Compound; Case; Method; Remark; ⁶⁹Ga nuclear quadrupole coupling eQV_zz/h [MHz]; Spin density integrated over the atom's Voronoi cell [electrons]
hexagonal GaN; V_N-Sc_Ga associate, charge -1, spin 1, about Cs symmetry, nucleus: Ga with 4 N at 1.92 to 1.95 Å, 5.42 Å from the atom with the most spin, mean of 2 alike; DD-PBE0 on HSE06 geometries; the ground state is unsure; -5.59; 0.011